* CoPd4Pt3 [C2/m]: DFT-r2SCAN E_f -0.03 eV/atom
* TlGa2F9 [P321]: DFT-r2SCAN E_f -2.58 eV/atom
* C9H6O4Zn [P2_1/c]: r2SCAN+rVV10 E_f -0.49 eV/atom
* Hf2MnGa [P4/mmm]: DFT-r2SCAN E_f -0.29 eV/atom
* Zr2Ir5Ga [Pbam]: DFT-r2SCAN E_f -0.85 eV/atom
* YIn5I8 [C2]: r2SCAN+rVV10 E_f -0.78 eV/atom
* Mn6ZnGeN2 [P4/mmm]: DFT-r2SCAN E_f -0.38 eV/atom
* Bi6CdNb3O18 [P1]: DFT-r2SCAN E_f -1.90 eV/atom